Calculated properties

formula & space group & method & remark & formation enthalpy [eV/atom] \\
\hline
HfC2 & P6/mmm & PET-MAD-S 1.6 (machine-learned potential) & doubtful: it relaxed to a cell whose proportions differ from the given one's by over 8% & 0.69 \\